First-principles data

| compound | case | functional | remark | E_seg at the most stable site vs. the same site type in bulk TiSi2 (negative if bound) [eV] |
|---|---|---|---|---|
| Ni substitutionals on Si sites at the (113) TB in C54 TiSi2 | coverage of 1.4 solute atoms per nm², with c the longest axis and a the shortest | r²SCAN | not checked against measurements | -2.28 |